Crystal; Space group; Theory; Result
Al2Ba5S8; Cmce; DFT-HSE06; "calculated direct gap E_g^dir 3.65 eV; calculated band gap in the presence of spin-orbit coupling 3.65 eV"
Rh2CuF11; Iba2; r²SCAN+U+rVV10; "V_zz at the Cu nucleus -23.5 ×10²¹ V/m²; EFG asymmetry parameter η at the Cu site 0.08; magnitude of the Cu quadrupole coupling constant 125 MHz; position of the highest-frequency peak in the copper NQR spectrum 62.7 MHz; V_zz at the Rh nucleus 14.7 ×10²¹ V/m²; EFG asymmetry parameter η at the Rh site 0.75"
Zn3Cu2Ti; P63/mmc; DFT-r2SCAN; "interband part of Im ε(ω) at a photon energy of 0.5 eV 85; interband part of Im ε(ω) at a photon energy of 0.75 eV 53; interband part of Im ε(ω) at a photon energy of 1 eV 31; interband part of Im ε(ω) at a photon energy of 1.25 eV 26; interband part of Im ε(ω) at a photon energy of 1.5 eV 20; interband part of Im ε(ω) at a photon energy of 2 eV 13"
Pd8BaAs4; I4/m; DFT-r2SCAN; "CIE L* 78; CIELAB a* -1; CIELAB yellow-blue coordinate b* 14; chroma C* 14"
C2H8Mn2N2Se2; Pbca; r²SCAN+rVV10; "m_e* (DOS) 10 m₀; N_c at room temperature 8.4e+20 per cm³; energy offset of the next same-spin conduction band 0.00 eV; hole eff. mass 3.0 m₀; DOS effective mass m*_DOS (holes) 4.8 m₀; effective density of states in the valence band at room temperature 2.7e+20 per cm³"
Ga4Co3Sc2; Fmmm; DFT-r2SCAN; "nearest-neighbour spacing d(Co–Co) 2.48 Å; closest Co–Ga contact distance 2.51 Å; closest Sc–Co contact distance 2.90 Å"
FeV3Ta2; R-3m; DFT-r2SCAN; "closest V–Fe contact distance 2.47 Å; closest Ta–V contact distance 2.88 Å"
Zr3ON; R-3; DFT-r2SCAN; "V_zz at the Zr nucleus 6.11 ×10²¹ V/m²; EFG asymmetry parameter η at the Zr site 0.37; magnitude of the Zr quadrupole coupling constant 26.0 MHz; position of the highest-frequency peak in the zirconium NQR spectrum 7.61 MHz; V_zz at the O nucleus -1.59 ×10²¹ V/m²; EFG asymmetry parameter η at the O site 0.00"
GaLi3Fr2O4; Ibam; DFT-r2SCAN; "m*_h,∥c 3.6 m₀; hole effective mass along the b axis 5.8 m₀; m*_h,a 6.1 m₀"
Fe4ZrYSi4; P4/mmm; DFT-r2SCAN; "ρλ along the worst axis 20.0 ×10⁻¹⁶ Ω m²; spin polarization of the current 37 %"
PuMg2AgO6; R3; DFT-HSE06; calculated VBM–CBM gap 1.81 eV
Pd3Li2O4; Immm; DFT-r2SCAN; "m*_h,a 0.27 m₀; hole effective mass along the b axis 2.5 m₀; m*_h,∥c 9.4 m₀"
VSbTe4; C2/m; r²SCAN+rVV10; "mean Bader charge on vanadium atoms 1.16 e; mean Bader charge on antimony atoms 0.59 e; mean Bader charge on tellurium atoms -0.44 e"
GaYb2AsO6; C2/m; DFT-r2SCAN; "plasma frequency 1.62 eV; rms Fermi velocity ⟨v_F²⟩^(1/2) 0.85 ×10⁵ m/s; ρλ 32.5 ×10⁻¹⁶ Ω m²; min. plasma freq. 1.43 eV; highest plasma frequency ω_p in any direction 1.75 eV; resistivity scaling figure of merit ρλ for the best axis 28.0 ×10⁻¹⁶ Ω m²"
Sn2CuAgSe4; Fmm2; r²SCAN+rVV10; "λ_dip (reflectance) 460 nm; reflectivity at the dip 28 %"
CuKCs4Sb2; R-3m; r²SCAN+rVV10; "energy above the ground-state hull 58 meV per atom; cohesive energy per atom 2.19 eV atom⁻¹; D_calc 4.31 g cm⁻³; ΔE_f with SOC -0.468 eV atom⁻¹"
SrBaH3Br; P3m1; DFT-r2SCAN; ΔE_f -1.14 eV atom⁻¹
MgAu6Bi; P4/mmm; DFT-r2SCAN; "nearest-neighbour spacing d(Au–Au) 2.88 Å; closest Mg–Au contact distance 2.88 Å; closest Au–Bi contact distance 2.93 Å"
Ga4Ru5Hf; P4/mmm; DFT-r2SCAN; "λ_dip (reflectance) 660 nm; reflectivity at the dip 36 %"
Ta5Ru6Sb; Immm; DFT-r2SCAN; "unscreened free-carrier plasma energy ħω_p 3.27 eV; lowest unscreened intraband plasma energy over electric-field directions 2.29 eV; lowest volume plasmon energy E_p 23.48 eV; fraction of incident sunlight absorbed by an opaque specimen 44 %; T_vis of a 10 nm film 14 %; width of the hyperbolic frequency range 0.00 eV"
Pu2LuO4; Fd-3m; DFT-r2SCAN; cell volume per atom 16.4 A^3/atom
Pd2MnTe6; C2/m; r²SCAN+rVV10; "V_zz at the Mn nucleus 0.69 ×10²¹ V/m²; EFG asymmetry parameter η at the Mn site 0.13; magnitude of the Mn quadrupole coupling constant 5.54 MHz; position of the highest-frequency peak in the manganese NQR spectrum 1.66 MHz; V_zz at the Pd nucleus 1.48 ×10²¹ V/m²; EFG asymmetry parameter η at the Pd site 0.91"
Ta2MnO6; P42/mnm; r²SCAN+U; "K/μ 2.21; longitudinal wave velocity 6.27 km/s; transverse sound velocity 3.33 km/s; average acoustic velocity 3.72 km/s; T_Debye 487 K; minimum lattice contribution to the thermal conductivity 1.4 W/(m·K)"
SnNbZrC; P-3m1; DFT-r2SCAN; calculated VBM–CBM gap 0.00 eV